{"compound": "F_O in a-InGaZnO4", "system": "at an O site originally bonded to Ga at 1.86 Å, In at 2.17 Å, Zn at 2.18 Å, Zn at 2.19 Å", "method": "HISS", "remark": "a learned potential made the glass; not checked against measurements; one site in one model", "reaction energy for filling the oxygen vacancy with ½F2 (charge state 0 → +1, Fermi level at the CBM, negative if favorable) [eV]": -4.54, "reaction energy for filling the oxygen vacancy with ½F2 (charge state +2 → +1, Fermi level at the CBM, negative if favorable) [eV]": -5.32}